Task: estimate the r²SCAN result for the B_C defect near the polar-face SiO2/4H-SiC interface (1.3 Å into the 4H-SiC from its (0001) silicon-face interface with SiO2 (interface 1)) (remark: one site in one model; the same calculation in HSE06 missed its lab check).
Answer: E_t − E_v (0/-1), 4H-SiC 0.42 eV